Computed values

AsSU in P4/nmm, no. 129 | r²SCAN | density of states within about 0.2 eV of the Fermi level 0.821 states/eV per atom | spin polarisation near the Fermi level 69.95 % | largest spin moment on one atom 2.381 μB [measured: ordered moment = 1.2 μB (ZrSiS type, for U)]
Sc4SiZn3 (10-10) surface in R-3m, no. 166, 5.4 Å thin film | r²SCAN | density of states within about 0.2 eV of the Fermi level 0.929 states/eV per atom
Ru5Ta4Zn (110) surface in P4/mmm, no. 123, 6.7 Å thin film | LDA (remark: doubtful) | density of states within about 0.2 eV of the Fermi level 0.746 states/eV per atom
Nb2Cu, (101) film, about 8 Å thick | MGGAC | density of states within about 0.2 eV of the Fermi level 1.185 states/eV per atom
InMgSc2 (110) surface in Pmmm, no. 47, 5.2 Å thin film | HSE06 | density of states within about 0.2 eV of the Fermi level 0.824 states/eV per atom
AuSiY (001) surface in Pnma, no. 62, 15.4 Å thin film | PBEsol | density of states within about 0.2 eV of the Fermi level 0.579 states/eV per atom
AlRu4Ti5 (110) surface in P4/mmm, no. 123, 8.7 Å thin film | r²SCAN | density of states within about 0.2 eV of the Fermi level 0.704 states/eV per atom
CaGaIr2Y (100) surface in Imm2, no. 44, 10.1 Å thin film | r²SCAN | density of states within about 0.2 eV of the Fermi level 0.445 states/eV per atom